Simulation summary

Ba2Mg2Se3Te (Pm, no. 6)
functional: PBEsol+D3(BJ)
mean atomic volume: 27.0 A^3/atom

Nb4Ta (I4/mmm, no. 139)
functional: rev-vdW-DF2
mean atomic volume: 17.9 A^3/atom

CdMgSe7Zn5 (Cm, no. 8)
functional: MACE-MPA-0 (machine-learned potential)
E_form: -0.78 eV atom⁻¹

Ga4BP5 (I-4m2)
functional: PET-OMat-S+D3(BJ) (machine-learned potential)
remark: without LO-TO splitting
highest-frequency Γ mode without LO–TO splitting: 632 cm-1